{"compound": "Cr3Si4", "space_group": "I4/mmm", "system": "(110) surface, 4.3 Å film", "method": "DFT (LDA)", "magnetic moment [μB/atom]": 0.00}
{"compound": "Nb2C", "space_group": "P-3m1", "system": "Ga atom occupying a Nb lattice site (GaNb), 1 in 18", "method": "DFT (r2SCAN)", "lattice constant a [Å]": 3.129, "lattice constant c [Å]": 4.976, "mean distance from the doped site to its 3 nearest neighbours [Å]": 2.427, "change in volume per atom [%]": -0.356}
{"compound": "ScSbSe2Te", "space_group": "Cm", "system": "2D form, 2 layers", "method": "HSE06+D3", "cleavage energy [J/m2]": 0.30}
{"compound": "AuKO2", "space_group": "Cmcm", "system": "(100) slab, 6.5 Å film", "method": "hybrid DFT (HSE06)", "ionization potential [eV]": 4.78}
{"compound": "ZrPtSi", "space_group": "P63mc", "system": "(10-10) surface, 3.6 Å film", "method": "HSE12s", "remark": "doubtful: it includes the strain energy of another functional's geometry", "surface energy [J/m2]": 2.28}
{"compound": "TiHfTe2", "space_group": "P-62m", "method": "DFT (r2SCAN)", "formation energy [eV/atom]": -0.73}
{"compound": "GaCdY", "space_group": "Cmcm", "method": "BEEF-vdW", "density of states within about 0.4 eV of the Fermi level [states/eV per atom]": 0.559}
{"compound": "Hf2PtAu", "space_group": "P21/m", "method": "PET-OMAD-S (machine-learned potential)", "volume [Å³/atom]": 18.8}
{"compound": "CoPdGe", "space_group": "P-62m", "system": "Mn atom occupying a Co lattice site (MnCo), 1 in 9", "method": "PET-OMat-S (machine-learned potential)", "remark": "not the ground state", "substitution energy [eV]": -0.63}
{"compound": "PtCr4Mo", "space_group": "F-43m", "system": "neutral Mo antisite on the Pt site (MoPt), 24-atom cell, from the pure elements", "method": "MS1", "remark": "doubtful: it includes the strain energy of another functional's geometry", "formation energy [eV]": 0.77}
{"compound": "Ga3NAsSb", "space_group": "Imm2", "system": "(100) slab, 11.2 Å film", "method": "hybrid DFT (HSE06)", "electron affinity [eV]": 4.53}
{"compound": "rhombohedral LaAlO3", "space_group": "R-3c", "system": "V substituting for La, 1 in 8", "method": "DFT (PBEsol)", "substitution energy [eV]": 5.56}
{"compound": "GaCo2Nb2Sb", "space_group": "I-42d", "system": "(110) slab, 6.1 Å film", "method": "DFT (r2SCAN)", "surface energy [J/m2]": 2.31}
{"compound": "Ta2ScK3O9", "space_group": "P-3m1", "system": "W atom occupying a Ta lattice site (WTa), 1 in 6", "method": "vdW-DF3-opt2", "density of states within about 0.4 eV of the Fermi level [states/eV per atom]": 0.507}
{"compound": "SnIn2Mg3O8", "space_group": "Cm", "system": "neutral vacant O site (VO) (site 2 of 8), 28-atom cell", "method": "PBE0", "remark": "doubtful", "calculated widest gap near the Fermi level [eV]": 1.805}
{"compound": "BiSc2Ba3O9", "space_group": "P-3m1", "method": "WC", "density of states within about 0.4 eV of the Fermi level [states/eV per atom]": 0.594}
{"compound": "ZnIr7", "space_group": "Fm-3m", "system": "neutral vacant Ir site (VIr) (next to 10 Ir and 2 Zn), 32-atom cell, Zn-rich", "method": "DFT (LDA)", "remark": "doubtful: it includes the strain energy of another functional's geometry", "formation energy [eV]": 2.78}
{"compound": "InWO4", "space_group": "P21/c", "method": "DFT (r2SCAN)", "density of states within about 0.4 eV of the Fermi level [states/eV per atom]": 0.398}
{"compound": "YSrF5", "space_group": "C2/m", "method": "MS1", "calculated band gap [eV]": 7.03}
{"compound": "YCaTeSe", "space_group": "R3m", "system": "(11-20) slab, 8.4 Å film", "method": "r²SCAN+rVV10", "remark": "doubtful: it includes the strain energy of another functional's geometry", "surface energy [J/m2]": 0.95}
{"compound": "Sn2Ti2NbS10", "space_group": "C2/m", "system": "2D form, 1 layer", "method": "r²SCAN+D3(BJ)", "cleavage energy [J/m2]": 0.35}
{"compound": "Hf4FeGa", "space_group": "P4/mcc", "system": "(110) surface, 9.0 Å film", "method": "hybrid DFT (HSE06)", "remark": "doubtful: it includes the strain energy of another functional's geometry", "surface energy [J/m2]": 1.65}
{"compound": "Pd2Si", "space_group": "Fm-3m", "system": "As substituting for Si, 1 in 8", "method": "DFT (PBEsol)", "density of states within about 0.4 eV of the Fermi level [states/eV per atom]": 0.490}
{"compound": "NiPtFe4", "system": "thin film exposing the (110) face, about 8 Å thick (on the ordered crystal's own axes), with Co for the outermost Fe", "method": "HSEsol", "magnetic moment [μB/atom]": 1.91}